gaseous [MgBr2]2, name: magnesium dibromide dimer; ωB97M-V//ωB97X-D3(BJ); magnesium 3s content of the orbital containing the added electron in the rearranged negative ion: 65 %; bromine 4p content of the orbital containing the added electron in the rearranged negative ion: 15 %; excess-electron orbital weight outside the occupied shells of the isolated atoms (rearranged anion): 17 %; root-mean-square radius of the orbital occupied by the excess electron in the rearranged anion: 2.2 angstrom